With r2SCAN, we obtain for cleavage through a sheet of Al on Ru sites in the (0001) plane of Ru (P6₃/mmc) (Γ_Al = 7.9 nm⁻² (1 per 2 primitive 2D cells), cell charge q = 0, cleaved between atomic planes spaced by 2.13 Å) (remark: not checked against measurements; r2SCAN probably overstates the clean faces' magnetism) a change in rigid work of separation per Al atom relative to the pure crystal of -0.89 eV, a maximum traction under rigid separation of 33.7 GPa and a relative change in maximum cleavage stress compared with the pristine crystal of -14.9 %.

With r2SCAN, we obtain for cleavage through a sheet of Al on Cu sites in the (111) plane of Cu (Fm3̄m) (Γ_Al = 9.04 nm⁻² (1 per 2 primitive 2D cells), cell charge q = 0, cleaved between atomic planes spaced by 2.06 Å) (remark: not checked against measurements) a change in rigid work of separation per Al atom relative to the pure crystal of -0.27 eV, a maximum traction under rigid separation of 20.7 GPa and a relative change in maximum cleavage stress compared with the pristine crystal of -7.0 %.